{"compound": "ZrNb2O5", "space_group": "I-4m2, #119", "method": "r2SCAN", "density [g/cm³]": 5.70, "energy above competing phases [meV/atom]": 77, "cohesive energy [eV/atom]": 7.04, "states at Fermi level [per eV per atom]": 0.16}
{"compound": "FeSc2TiO5N", "space_group": "P-6m2", "method": "r²SCAN+U", "largest atomic moment [μB]": 3.82, "magnetisation [T]": 0.00, "lead of parallel spins over the best other order [meV per magnetic atom]": -210.1}
{"compound": "V2WO7", "space_group": "P-1, #2", "method": "r²SCAN+U+rVV10", "density [g/cm³]": 6.29, "energy above competing phases [meV/atom]": 20, "experiment": "V2WO7 (monoclinic, C2): density 5.41 g/cm³ (directly measured, not X-ray)"}
{"compound": "Sc3AlCrN5", "space_group": "R3m, #160", "method": "r2SCAN", "formation energy [eV per atom]": -1.73}